When Lu (P63/mmc) is measured, the Debye temperature is 165 K. At the r2SCANh level, hcp Lu shows a Debye temperature of 214 K.